Computed values

cubic RbCaF3(110)/fluorite CaF2(110) interface by r²SCAN+rVV10 with HSE06 band edges -> valence band offset E_v(RbCaF3) − E_v(CaF2) 0.311 eV, conduction band offset E_c(RbCaF3) − E_c(CaF2) -0.465 eV
Fddd TiSi2(010) on P-421m AgYTe2(101) by r²SCAN+rVV10 with HSE06 band edges (remark: this method failed a lab check: a barrier's change between two metals on one substrate) -> electron injection barrier 0.682 eV, hole injection barrier 0.755 eV